| crystal | system | method | remark | result |
|---|---|---|---|---|
| clean TiN(100) | reaction Ru(tmm)(CO)3 → Ru(tmm)(CO)2* + CO* (Ru(tmm)(CO)3 = tricarbonyl(trimethylenemethane)ruthenium) at a full inhibitor layer of imidazole (bound by imidazole → C3H3N2* + ½ H2; 3.9 per nm²), 1.78 nm² cell | optB88-vdW//r2SCAN+rVV10 | not checked against measurements; from a constrained structure, not a true saddle; the inhibitors move aside, over an unknown barrier | transition-state energy (relative to the separated reactants) 1.08 eV; shift of the transition-state energy by the inhibitor (inhibited less uninhibited surface, each at its best site) 1.65 eV |
| clean Cu(111) surface | reaction [C5H4N]* + Ru(chd)(CO)3 → [C5H4N]Ru(chd)(CO)2* + CO (Ru(chd)(CO)3 = tricarbonyl(1,3-cyclohexadiene)ruthenium) at a full inhibitor layer of pyridine (bound by pyridine → C5H4N* + ½ H2; 4.7 per nm²), less one molecule per cell,, 1.48 nm² cell | r2SCAN+rVV10 | not checked against measurements; from a constrained structure, not a true saddle | transition-state energy (relative to the separated reactants) 2.71 eV; activation barrier (from the adsorbed state) 3.38 eV |
| bare Ru(0001) | reaction MoO2Cl2 → MoOCl2* + O* at a full inhibitor layer of butylphosphonic acid (bound by BuPO3H2 → PC4H10O3* + ½ H2; 5.7 per nm²), 1.57 nm² cell | rev-vdW-DF2//r2SCAN+rVV10 | not checked against measurements; a higher saddle may lie on the way; an inhibitor lifts off the surface, over an unknown barrier; includes a rearrangement of the surface; other bonds change too; the inhibitors move aside, over an unknown barrier; the reference layer relaxed to a lower form; the top may be a constrained point on the way into the layer | transition-state energy (relative to the separated reactants) 1.18 eV; shift of the transition-state energy by the inhibitor (inhibited less uninhibited surface, each at its best site) 3.71 eV |
| wurtzite-type CoO(0001) surface with a bridging OH coverage of 5.7 nm⁻² (model of the native oxide of Co) | reaction O-[C4H12NSi]* + Hf(NMe2)4 → O-Hf(NMe2)3* + [C4H12NSi]NMe2 (Hf(NMe2)4 = tetrakis(dimethylamido)hafnium) at a full inhibitor layer of bis(dimethylamino)dimethylsilane (bound by SiMe2(NMe2)2 + H* → SiC4H12N* + C2H7N; 2.8 per nm²), 1.40 nm² cell | rev-vdW-DF2//r2SCAN+rVV10 | not checked against measurements; from a constrained structure, not a true saddle; other bonds change too; this method nearly closes the oxide's gap | transition-state energy (relative to the separated reactants) 4.03 eV; activation barrier (from the adsorbed state) 4.61 eV |
| amorphous WO3 with 4.1 OH/nm² (model of the native oxide on W) | reaction MoCl5 → MoCl4* + Cl* at a full inhibitor layer of ethanol (bound by EtOH + OH* → C2H5O* + H2O; 3.4 per nm²), less one molecule per cell,, 1.46 nm² cell | r2SCAN+rVV10 | not checked against measurements; a lower path may exist; one patch of a glass that a learned potential made; the top may be a constrained point on the way into the layer | transition-state energy (relative to the separated reactants) -0.72 eV; activation barrier (from the adsorbed state) 0.34 eV; shift of the transition-state energy by the inhibitor (inhibited less uninhibited surface, each at its best site) 0.02 eV |
| amorphous SiO2 surface bearing 4.1 OH groups per nm² | reaction Mo(MeCp)(CO)2(NO) → Mo(MeCp)(CO)(NO)* + CO (Mo(MeCp)(CO)2(NO) = dicarbonyl(methylcyclopentadienyl)(nitrosyl)molybdenum) at a full inhibitor layer of (dimethylamino)trimethylsilane (bound by SiMe3(NMe2) + H* → SiC3H9* + C2H7N; 2.8 per nm²), 1.45 nm² cell | optB88-vdW//r2SCAN+rVV10 | not checked against measurements; one patch of a glass that a learned potential made; the slab has a lower form | transition-state energy (relative to the separated reactants) 1.65 eV; activation barrier (from the adsorbed state) 2.42 eV; shift of the transition-state energy by the inhibitor (inhibited less uninhibited surface, each at its best site) 0.97 eV; reaction energy (from the separated reactants to the adsorbed products) 1.27 eV; reaction energy (from the separated reactants to the separated products) 1.44 eV |
| amorphous HfO2 surface bearing 6.7 OH groups per nm² | reaction O-H* + Hf(MeCp)2Me2 → O-Hf(MeCp)Me2* + MeCpH (Hf(MeCp)2Me2 = dimethylbis(methylcyclopentadienyl)hafnium) at a full inhibitor layer of acetylacetone (enol) (bound by Hacac + OH* → C5H7O2* + H2O; 3.3 per nm²), 1.19 nm² cell | r2SCAN+rVV10 | not checked against measurements; from a constrained structure, not a true saddle; one patch of a glass that a learned potential made | transition-state energy (relative to the separated reactants) 4.12 eV; activation barrier (from the adsorbed state) 4.82 eV; shift of the transition-state energy by the inhibitor (inhibited less uninhibited surface, each at its best site) 4.17 eV |
| amorphous Al2O3 surface bearing 7.2 OH groups per nm² | reaction O-[C3H9Si]* + WF6 → O-WF5* + [C3H9Si]F at a full inhibitor layer of (dimethylamino)trimethylsilane (bound by SiMe3(NMe2) + H* → SiC3H9* + C2H7N; 2.7 per nm²), 1.11 nm² cell | optB88-vdW//r2SCAN+rVV10 | not checked against measurements; one patch of a glass that a learned potential made; the slab has a lower form | transition-state energy (relative to the separated reactants) 0.59 eV; activation barrier (from the adsorbed state) 1.11 eV; reaction energy (from the separated reactants to the adsorbed products) -1.85 eV; reaction energy (from the separated reactants to the separated products) -0.95 eV |